Simulation summary

At the a collision-limit estimate on r2SCAN-D4//PBE0-D3(BJ) level, the gas-phase reaction HfF4(PH3) → HfF4 + PH3 (remark: not checked against measurements) shows a maximum possible log10 k∞ at 200 °C, k∞ in s⁻¹ of 12.0 and a maximum possible log10 k∞ at 300 °C, k∞ in s⁻¹ of 12.8.

According to r2SCAN with HSE06 band edges + a polaron self-interaction correction, Na incorporated on the Zn sublattice in ZnInGaO4 (space group R3m) (remark: the host's gap may be too narrow; this method missed its lab check) has an E(0/−1) - E_VBM of 0.88 eV and an E_CBM - E(0/−1) of 2.15 eV.

According to r²SCAN, interstitial B in monoclinic HfO2 (space group P21/c) (net spin 0 μB at charge -1 and 1 μB at charge -2) (remark: one charge is never the lowest (negative U); this method missed its lab check) has an E(−1/−2) - E_VBM of 4.30 eV and an E_CBM - E(−1/−2) of 0.29 eV.

According to r2SCAN + spin-orbit coupling + Boltzmann transport with a constant mean free path, SrRu2Ge2 (space group I4/mmm) (r2SCAN structure) (remark: the same calculation in r2SCAN missed its lab check; the mean Hall coefficient's sign depends on the scattering that is assumed) has an apparent carrier concentration from the magnitude of the mean Hall coefficient at 295 K of 1.38 ×10²² cm⁻³ and a Hall mobility μH at 295 K per nanometer of mean free path of 1.74 cm²/(V s).

At the ωB97M-V//ωB97X-D3(BJ) level, the gas-phase dissociation IrMeF2 → IrF2 + CH3 (remark: not checked against measurements) shows an energy required to break the bond at T = 0 K of 2.35 eV.

According to ωB97M-V//ωB97X-D3(BJ), gaseous B(CF3)Cl2 (name: dichloro(trifluoromethyl)borane) has a vertical ionisation energy (VIE) of 12.20 eV and an adiabatic ionization potential of 11.20 eV.

According to ωB97M-V/SMD//B3LYP-D4, the cleavage of the Si–Si bond in the Si cluster model Si(SiH3)(OH)2-SiH3 by aqueous H2F3⁻ (3 further explicit waters, etchant at 1 mol/L, associative path) (remark: this method missed its lab check; the change with temperature is unreliable) has a Gibbs free energy of activation ΔG‡ at 80 °C for the greatest climb from the reactants or any previously reached minimum of 59.1 kJ/mol and a log10 of the Eyring rate constant per bond (s⁻¹) at 80 °C and 1 M etchant of 4.1.

According to HSE, a Si antisite on the Hf site in hafnon (HfSiO4) (charge +2, spin 1, about C1 symmetry, nucleus: Si with 5 O at 1.70 to 1.91 Å and 1 Si at 2.52 Å, part of the defect, 2.68 Å from the atom with the most spin) (remark: a lower, rearranged state exists; the isotropic part lacks core polarization) has a smallest-magnitude principal value of the ²⁹Si hyperfine tensor of 0.12 MHz, a median-magnitude eigenvalue of A(²⁹Si) of 0.76 MHz and a largest-magnitude principal value of the ²⁹Si hyperfine tensor of 1.05 MHz.

At the PBE0-D3(BJ)//ωB97X-D3(BJ) level, the ionizing collision of an electron with a free CFClBr molecule producing CFBr + Cl⁺ + 2e (remark: not checked against measurements) shows a thermodynamic energy threshold E_thr at 0 K of 15.82 eV.

At the LDA level, polar orthorhombic (Pca21) HfO2 with Gd on 12.5% of the cation sites and compensating vacancies on 3.12% of the O sites ((001) film at +2% biaxial strain, one quasi-random Hf28Gd4O62 cell, single domain, axis 1 the long one and 3 along the polarization as counted from fluorite) (remark: not checked against measurements) shows a stress-form piezoelectric constant (e33) of -1.62 C/m², a stress-form piezoelectric constant (e31) of -1.35 C/m², a stress-form piezoelectric constant (e32) of -1.24 C/m², a stress-form piezoelectric constant (e15) of -0.15 C/m² and a stress-form piezoelectric constant (e24) of 0.52 C/m².

According to r2SCAN+rVV10, H2O on freestanding 1L-WSe2 (coverage 0.66 per nm², intact) has a shortest adsorbate-surface H(ads)···Se(surf) contact (non-bonded) of 2.91 Å and a largest change in d(O–H) from the free to the adsorbed molecule of 0.002 Å.

According to DD-PBE0 on HSE06 geometries, an Al vacancy defect in corundum (Al2O3) (charge +3, spin 2, about C1 symmetry, nucleus: O with 1 O at 1.49 Å and 2 Al at 2.08 to 2.15 Å, 2.67 Å from the atom with the most spin) (remark: a lower, rearranged state exists; the state is in doubt; the ground state is unsure) has a ¹⁷O isotropic hyperfine coupling constant of -4.87 MHz, a ¹⁷O dipolar hyperfine coupling T (A∥ = a_iso + 2T) of 1.42 MHz, a nuclear quadrupole coupling constant of ¹⁷O of -21.1 MHz and a spin density integrated over the atom's Voronoi cell of 0.059 electrons.